Calculations on monoclinic Hf<sub>2</sub>O<sub>9</sub>RbY<sub>3</sub> (space group P2<sub>1</sub>/m, #11) with HSE06 yield a calculated band gap E<sub>g</sub> of 5.25 eV.

With r2SCAN, we obtain for rhombohedral SeTeTlY (space group R3m, #160) a formation energy per atom of -1.43 eV atom⁻¹.